DFT results

## Sn2Cu5S7 (C2), +2.4% biaxial strain in the (100) plane, other dimensions held
DFT (PBEsol) results
density of states N(E) averaged over approximately E$_F$ ± 0.4 eV: 0.391 states/eV per atom
elastic strain energy: 11.10 meV/atom
mean biaxial stress (tension positive): 3.849 GPa

## AgSc$_3$CdMg (I4/mmm), -1% biaxial strain parallel to (110)
DFT (PBEsol) results
density of states N(E) averaged over approximately E$_F$ ± 0.4 eV: 1.017 states/eV per atom
elastic strain energy: 1.316 meV/atom
mean biaxial stress (tension positive): -0.892 GPa

## Ge$_3$Sn$_8$C (P3m1), -3% biaxial strain parallel to (0001)
AM05 results
density of states N(E) averaged over approximately E$_F$ ± 0.4 eV: 0.178 states/eV per atom

## ReTa$_3$S$_6$Se$_2$ (Imm2), -3% biaxial strain parallel to (010)
mTASK results
density of states N(E) averaged over approximately E$_F$ ± 0.4 eV: 0.301 states/eV per atom